Simulation summary

TiTa2W5 (No. 139) / HSE06 hybrid DFT / computed band gap: 0.00 eV
AsF3 (Pna21), at 3 GPa / r²SCAN0+SOC / computed band gap: 7.62 eV
Ag2Te (disilver telluride) (No. 19) / HISS / computed band gap: 0.62 eV; vs experimental value: Ag2Te (α, monoclinic, P21/c): band gap 0.1 eV
Sc2TiZnN (No. 123) / TM / computed band gap: 0.00 eV
rock-salt indium mononitride (No. 225), +6.75% shear strain between [110] and [001] / HSE12+SOC / computed band gap: 1.25 eV; vs experimental value: unstrained InN (phase not stated): band gap 0.7 eV (typical value)
HfSe3 (P21/m), -1.5% biaxial strain in the (001) plane, other dimensions held / HISS / computed band gap: 0.98 eV; vs experimental value: unstrained HfSe3 (ZrSe3 type, P21/m): optical gap 1.02 eV (diffuse reflectance spectroscopy)
Zn2STe (R3m), +1.8% shear strain between [0001] and [1-100] / DFT (PBEsol) / computed band gap: 0.28 eV; vs experimental value: unstrained ZnS0.5Te0.5 (alloy): band gap 2.36 eV
MgYZn2In (I-4m2) / WC / computed band gap: 0.00 eV
PbSiGe6 (No. 82), +3% biaxial strain in the (001) plane / GFN1-xTB (tight binding) / computed band gap: 0.00 eV
La3LuO6 (No. 156), +2.4% uniaxial strain along [0001] / DSH+SOC / computed band gap: 6.48 eV
ordered Cd0.5Hg0.25Zn0.25Te (No. 156), +6.75% shear strain between [0001] and [11-20] / HISS / computed band gap: 1.28 eV
CuAsS (No. 164), -0.8% biaxial strain in the (10-10) plane / r2SCAN meta-GGA / computed band gap: 0.00 eV
ZnSc2In (No. 47) / r2SCAN meta-GGA / computed band gap: 0.00 eV
K3AuC4N4 (No. 161) / TASK / computed band gap: 5.58 eV
ordered Mg0.8Zn0.2S (No. 160) / HSE06 hybrid DFT / computed band gap: 3.89 eV
RbBrF2 (No. 166), -0.75% biaxial strain in the (0001) plane / HISS / computed band gap: 5.48 eV